Simulation summary

FeCuRb2O4 [I-4]
functional: PBE
volume per atom: 16.9 A^3/atom

K4ZrTe4 [P-421c]
functional: PBE
volume per atom: 43.9 A^3/atom

Co2TiTa2Te4 [P-3m1]
functional: r²SCAN+rVV10
volume per atom: 21.5 A^3/atom

Zn2Ru6Li3P6 [I4/mmm]
functional: PBEsol, at 300 K with vibrations
finite-temperature volume V at 300 K (DFT-PBEsol, vibrations included): 14.63 A^3/atom